According to PBE, the neutral W vacancy (VW) in epsilon-Fe2N-type tungsten hemicarbide (27-site supercell) has a mean outward relaxation of the nearest neighbours around the defect of -0.062 Å and a maximum host-atom displacement of 0.114 Å.

At the PBE level, the neutral O vacancy (VO) (next to 6 Zn) in ordered Mg0.25Zn0.75O in No. 221 (32-site supercell) shows a mean outward relaxation of the nearest neighbours around the defect of -0.070 Å and a maximum host-atom displacement of 0.070 Å.